Simulation summary

[DFT-PBE] WS₂, 2D sheet, uniaxial strain of +1% parallel to the shortest primitive vector, no Poisson relaxation: electron affinity = 4.0 eV
[DFT-PBEsol] ZnSn5O6, sheet (remark: doubtful): electron affinity = 2.5 eV
[RPBE] InGa₅Te₅Se, 2D sheet, biaxial in-plane strain ε = +0.75% (remark: doubtful): electron affinity = 3.9 eV
[DFT-PBE] ordered Zr₀.₂₅Hf₀.₇₅S₂, 2D sheet, in the ZrPb₃S₈ lattice: electron affinity = 5.1 eV
[DFT-PBEsol] MoSTe, sheet, -1.5% biaxial strain in its plane (remark: doubtful): electron affinity = 3.3 eV
[hybrid DFT (HSE06)] ordered AlSe₀.₅S₀.₅, 2D sheet: electron affinity = 3.8 eV
[DFT-PBE] ordered BiSbSe₁.₅Te₀.₅S, 2D sheet (remark: doubtful): electron affinity = 5.0 eV
[DFT-PBEsol] MnPO₃, 2D sheet (remark: not the ground state): electron affinity = 5.4 eV